{"compound": "Hg2AsCl", "space_group": "R3m", "method": "DFT-PBE", "lattice constant a [Å]": 4.544, "lattice constant c [Å]": 21.70, "density [g/cm³]": 6.566, "mean distance to the nearest neighbour [Å]": 2.669}
{"compound": "AlIn₂NAs₂", "space_group": "Cm, monoclinic", "method": "PET-OMAD-S (machine-learned potential)", "volume [Å³ per atom]": 21.3}
{"compound": "CrMoN2", "space_group": "P63/mmc", "method": "DFT-PBEsol", "remark": "doubtful", "density of states within about 0.2 eV of the Fermi level [states/eV per atom]": 0.619}
{"compound": "TaLaBa₂O₆", "space_group": "R3̄, rhombohedral", "system": "at 8 GPa", "method": "PBE0@PBE", "theoretical band gap [eV]": 6.14}
{"compound": "Ti₂SiGe", "space_group": "C2/m, monoclinic", "system": "+2% biaxial strain in the (001) plane, other dimensions held", "method": "DFT-PBE", "density of states within about 0.2 eV of the Fermi level [states/eV per atom]": 0.608, "energy relative to the unstrained cell [meV/atom]": 10.86, "mean in-plane stress, positive in tension [GPa]": 5.264}
{"compound": "Nb₄Se₃", "space_group": "R3̄m, rhombohedral", "method": "DFT-PBE", "density of states within about 0.2 eV of the Fermi level [states/eV per atom]": 0.812}
{"compound": "Al2B2N3P", "space_group": "Pmm2", "method": "rVV10", "energy of formation [eV per atom]": -0.59}
{"compound": "Ca₂SO", "space_group": "P4/mmm, tetragonal", "method": "DFT-PBE", "remark": "doubtful: it includes the strain energy of another functional's geometry", "energy of formation [eV per atom]": -2.28}